DFT results

Calculations on D022 NbGa3 with DFT (PBEsol) yield an electronic DOS in a window of about ±0.2 eV centered on the Fermi energy of 0.160 states/eV per atom, a ⟨v_F⟩ of 3.505 10⁵ m/s, a polarization-averaged intraband plasma energy of 2.303 eV, an ab-plane unscreened plasma frequency of 2.217 eV, a Drude ħω_p (c-axis component) of 2.465 eV and a (ρλ)_avg over directions of 44.74 10⁻¹⁶ Ω m². With DFT (r2SCAN), we obtain for orthorhombic Mo1 Nb1 (space group Cmme, orthorhombic) an electronic DOS in a window of about ±0.2 eV centered on the Fermi energy of 0.639 states/eV per atom, a ⟨v_F⟩ of 6.438 10⁵ m/s, a modulus of rigidity (Hill average) of 76.34 GPa, an isotropic Young's modulus in the Voigt–Reuss–Hill (VRH) scheme of 205.2 GPa, a polarization-averaged intraband plasma energy of 7.457 eV and a (ρλ)_avg over directions of 7.048 10⁻¹⁶ Ω m². With DFT (PBEsol), we obtain for cubic Na1 Pd1 (space group Fd-3m, cubic) (remark: doubtful) an electronic DOS in a window of about ±0.2 eV centered on the Fermi energy of 0.372 states/eV per atom. With DFT (PBEsol), we obtain for trigonal Hf1 N1 Ru1 (space group P3m1, trigonal) an electronic DOS in a window of about ±0.2 eV centered on the Fermi energy of 0.673 states/eV per atom, a ⟨v_F⟩ of 3.722 10⁵ m/s, a modulus of rigidity (Hill average) of 67.26 GPa, an isotropic Young's modulus in the Voigt–Reuss–Hill (VRH) scheme of 183.2 GPa, a stiffness matrix element C11 of 318.4 GPa and a stiffness matrix element C12 of 181.1 GPa. With DFT (PBEsol), we obtain for tetragonal Ga1 Ru2 Ta3 (space group P4/mmm, tetragonal) an electronic DOS in a window of about ±0.2 eV centered on the Fermi energy of 0.661 states/eV per atom, a modulus of rigidity (Hill average) of 74.52 GPa, an isotropic Young's modulus in the Voigt–Reuss–Hill (VRH) scheme of 199.7 GPa, a stiffness matrix element C11 of 398.5 GPa, a stiffness matrix element C12 of 107.5 GPa and a stiffness matrix element C13 of 149.5 GPa. Calculations on hexagonal Cu6 Ir1 Rh1 (space group P-6m2, hexagonal) with PW91 yield an electronic DOS in a window of about ±0.2 eV centered on the Fermi energy of 0.891 states/eV per atom. Calculations on trigonal C2 Ta1 V1 (space group P3m1, trigonal) (at the lattice parameters of TaSiC2) with DFT (LDA) yield an electronic DOS in a window of about ±0.2 eV centered on the Fermi energy of 0.811 states/eV per atom and a ⟨v_F⟩ of 3.088 10⁵ m/s. With vdW-DF2, we obtain for hexagonal Al3 Pt1 (space group P-6m2, hexagonal) (remark: doubtful) an electronic DOS in a window of about ±0.2 eV centered on the Fermi energy of 0.391 states/eV per atom. Calculations on B2 YRh with DFT (PBEsol) yield an electronic DOS in a window of about ±0.2 eV centered on the Fermi energy of 0.523 states/eV per atom, a ⟨v_F⟩ of 4.911 10⁵ m/s and a (ρλ)_avg over directions of 14.83 10⁻¹⁶ Ω m². With DFT (r2SCAN), we obtain for L12 ScAl3 (space group Pm-3m) (-4.5% biaxial strain in the (110) plane, other dimensions held) an electronic DOS in a window of about ±0.2 eV centered on the Fermi energy of 0.281 states/eV per atom, a ⟨v_F⟩ of 7.995 10⁵ m/s, a polarization-averaged intraband plasma energy of 6.116 eV, a (ρλ)_avg over directions of 12.39 10⁻¹⁶ Ω m², an energy difference ΔE with respect to the unstrained lattice of 58.54 meV atom⁻¹ and a ⟨σ_∥⟩ (tension positive) of -13.62 GPa. Calculations on NiAs-type scandium monotelluride with DFT (r2SCAN) yield an electronic DOS in a window of about ±0.2 eV centered on the Fermi energy of 0.698 states/eV per atom, a ⟨v_F⟩ of 3.675 10⁵ m/s, a modulus of rigidity (Hill average) of 36.13 GPa, an isotropic Young's modulus in the Voigt–Reuss–Hill (VRH) scheme of 91.75 GPa, a stiffness matrix element C11 of 94.90 GPa and a stiffness matrix element C12 of 34.66 GPa. Calculations on tetragonal Al5 Ru1 Ta2 (space group P4/mmm, tetragonal) with LAK yield an electronic DOS in a window of about ±0.2 eV centered on the Fermi energy of 0.461 states/eV per atom.